When the (110) surface of Ni3Si4 (C2/m) is calculated with r2SCAN meta-GGA, the r2SCAN E_ads(H2S, molecular) is -0.45 eV.
We ran r²SCAN+rVV10 on CuHg2InTe4 (Pmn21) and found that its magnetic moment per atom is 0.00 μB per atom.
We ran HSEsol on Tl8ZnSn7P8S32 (P1) and found that its magnetic moment per atom is 0.00 μB per atom.
When MnPd5Si (P4/mmm) is calculated with r2SCAN meta-GGA (remark: the magnetic order is undecided), the maximum magnetic moment on an individual atom is 4.19 Bohr magnetons, the net magnetization is 0.00 T, the magnitude of the spin polarization at the Fermi level is 0.00 % and the E(lowest non-FM order) − E(FM) is -2 meV per magnetic atom.